Simulation summary

With PET-OMat-S (machine-learned potential), we obtain for rhombohedral Ru4Ge3C (R3) (+1.5% uniaxial strain parallel to [0001]) a lowest optical phonon at the zone centre (negative if imaginary) of 121.3 cm⁻¹.

With PET-OMAD-S (machine-learned potential), we obtain for tetragonal Mg2PbPBr3 (P4/mmm) a lowest optical phonon at the zone centre (negative if imaginary) of 14.63 cm⁻¹.

With GGA-PBE, we obtain for α-Zr (P63/mmc) (+1% uniaxial strain along [0001], other dimensions held) a lowest optical phonon at the zone centre (negative if imaginary) of 75.72 cm⁻¹.

With PET-OMat-S (machine-learned potential), we obtain for orthorhombic AgInSn (Amm2) (remark: doubtful: it relaxed to a cell whose proportions differ from the given one's by over 8%) a lowest optical phonon at the zone centre (negative if imaginary) of 41.55 cm⁻¹.